Simulation summary

aluminum orthophosphate (AlPO4) [Cmcm] / r2SCAN meta-GGA / density: 3.50 g/cm³ / energy above competing phases: 55 meV/atom / cohesive energy: 5.86 eV/atom; vs experimental value: AlPO4 (phase not stated): density 2566 kg/m³, or 2.566 g/cm³ (298 K)
SrPdCl6 [R-3m] / r²SCAN+rVV10 / electron effective mass: 0.41 electron masses
Li2Cd3PbBi4 [P4/mmm] / r2SCAN meta-GGA / width of the hyperbolic range of photon energy: 0.00 eV / chroma C*: 1 / lightness L*: 95 / redness a*: -1 / yellowness b*: 1 / least plasma energy over polarisations: 5.43 eV
spinel CdSc2Se4, temperature: 300, grain: 50 / Boltzmann equation in PET-MAD, on a structure that the potential relaxed and DFT didn't / mean lattice thermal conductivity at 300 K by the Boltzmann equation in a learned potential: 4.92 W/(m K) / lattice thermal conductivity in its best direction at 300 K by the Boltzmann equation in a learned potential: 4.92 W/(m K) / lattice thermal conductivity in its worst direction at 300 K by the Boltzmann equation in a learned potential: 4.92 W/(m K) / ratio of the best direction's lattice thermal conductivity to the worst's at 300 K by the Boltzmann equation in a learned potential: 1.00 / mean lattice thermal conductivity with one isotope of each element at 300 K by the Boltzmann equation in a learned potential: 4.98 W/(m K) / mean width of the phonons, as a share of their frequency, at 300 K by the Boltzmann equation in a learned potential: 1.5 %
SrPtGa3 [Cmcm] / r2SCAN meta-GGA / phonon-limited resistivity at 300 K along the best direction in r2SCAN: 20.96 μΩ cm / ratio of the highest to the lowest resistivity by direction in r2SCAN: 1.37 / phonon-limited resistivity at 77 K by Ziman's formula in r2SCAN: 4.37 μΩ cm / rise of the phonon-limited resistivity with temperature at 300 K in r2SCAN: 0.352 % per K / Drude lifetime of the electrons at 300 K in r2SCAN: 12.1 fs / plasma energy in r2SCAN: 4.13 eV
KSrAs [P4/nmm] / r²SCAN+rVV10 with independent particles and r²SCAN+rVV10's gap, at long wavelengths / long-wave birefringence by independent particles: 0.073 / long-wave refractive index by independent particles: 2.44
anatase titania [I41/amd] / r2SCAN meta-GGA / calculated Kane energy of the transition across the least direct gap: 2.05 eV
K3Pb2Sn4H3 [P31m] / a fit to the RPA's screening (on r²SCAN's bands) / inverse range of the screening: 1.06 Å⁻¹